Simulation summary

B2 ZrRu (Pm-3m) | PBEsol | room-temperature resistivity 6.4 μΩ-cm
Li (No. 229) | LDA | N(E) within ~0.4 eV of E$_{F}$ 0.496 states/eV per atom